At the DFT (PBEsol) level, ScAgAs2 (P4/nmm) (remark: without LO-TO splitting) shows a maximum zone-center phonon frequency (no LO-TO splitting) of 222 1/cm.

At the PET-OMat-S (machine-learned potential) level, YScCSe (P63mc) (remark: without LO-TO splitting) shows a maximum zone-center phonon frequency (no LO-TO splitting) of 542 1/cm.

According to MACE-MPA-0 (machine-learned potential), YHf4Co5 (P4/mmm) (remark: without LO-TO splitting) has a maximum zone-center phonon frequency (no LO-TO splitting) of 182 1/cm.

According to PET-MAD-S 1.6 (machine-learned potential), ScSnTe (P4/nmm) (remark: without LO-TO splitting) has a maximum zone-center phonon frequency (no LO-TO splitting) of 209 1/cm.

According to EAM (force field), Ti7Ni3 (P6_3mc) (remark: without LO-TO splitting) has a maximum zone-center phonon frequency (no LO-TO splitting) of 338 1/cm.

According to rVV10, PdCuBr6 (C2/m) (remark: without LO-TO splitting) has a maximum zone-center phonon frequency (no LO-TO splitting) of 235 1/cm.

At the DFT (PBEsol) level, Sr2P2O7 (C2/m) (remark: without LO-TO splitting) shows a maximum zone-center phonon frequency (no LO-TO splitting) of 1074 1/cm.

At the rVV10 level, Hf3V2S10 (C2/m) (remark: without LO-TO splitting) shows a maximum zone-center phonon frequency (no LO-TO splitting) of 360 1/cm.

At the DFT (PBEsol) level, Sc3Hf4Zr4 (Immm) (remark: without LO-TO splitting) shows a maximum zone-center phonon frequency (no LO-TO splitting) of 190 1/cm.

According to SevenNet-l3i5 (machine-learned potential), NaCoNi2O6 (C2/m) (remark: without LO-TO splitting) has a maximum zone-center phonon frequency (no LO-TO splitting) of 531 1/cm.

According to DFT (PBEsol), V6W5Mo (Immm) (remark: without LO-TO splitting) has a maximum zone-center phonon frequency (no LO-TO splitting) of 315 1/cm.

According to DFT (PBEsol), RhPtCu2 (R3m) (remark: without LO-TO splitting) has a maximum zone-center phonon frequency (no LO-TO splitting) of 256 1/cm.

According to SevenNet-l3i5 (machine-learned potential), MgAl2B6 (P6/mmm) (remark: without LO-TO splitting) has a maximum zone-center phonon frequency (no LO-TO splitting) of 947 1/cm.

According to DFT (PBEsol), Y2NiN2 (I4/mmm) (remark: without LO-TO splitting) has a maximum zone-center phonon frequency (no LO-TO splitting) of 630 1/cm.

At the DFT (PBEsol) level, Cs2OsO2F4 (C2/m) (remark: without LO-TO splitting) shows a maximum zone-center phonon frequency (no LO-TO splitting) of 927 1/cm.

According to DFT (PBEsol), Au2Cu3In (P-62m) (remark: without LO-TO splitting) has a maximum zone-center phonon frequency (no LO-TO splitting) of 210 1/cm.

At the PET-OMat-S (machine-learned potential) level, CaYAuAg (F-43m) (remark: without LO-TO splitting) shows a maximum zone-center phonon frequency (no LO-TO splitting) of 190 1/cm.

According to DFT (PBEsol), Fr5HF4 (I4/m) (remark: without LO-TO splitting) has a maximum zone-center phonon frequency (no LO-TO splitting) of 536 1/cm.

According to DFT (PBEsol), La2Rh2Zn (C2/c) (remark: without LO-TO splitting) has a maximum zone-center phonon frequency (no LO-TO splitting) of 216 1/cm.

According to MACE-MPA-0 (machine-learned potential), ZnSnSbBi (R3m) (remark: without LO-TO splitting) has a maximum zone-center phonon frequency (no LO-TO splitting) of 166 1/cm.

At the PET-OMat-S (machine-learned potential) level, Sc3RhCo2Ge3 (Amm2) (remark: without LO-TO splitting) shows a maximum zone-center phonon frequency (no LO-TO splitting) of 298 1/cm.

At the MACE-MPA-0 (machine-learned potential) level, SrAgZnSi2 (I-4m2) (remark: without LO-TO splitting) shows a maximum zone-center phonon frequency (no LO-TO splitting) of 389 1/cm.

At the r2SCAN meta-GGA level, CsHSe (R3m) (remark: without LO-TO splitting) shows a maximum zone-center phonon frequency (no LO-TO splitting) of 2366 1/cm.

At the DFT (PBEsol) level, BaPdNiZn (R3m) (remark: without LO-TO splitting) shows a maximum zone-center phonon frequency (no LO-TO splitting) of 227 1/cm.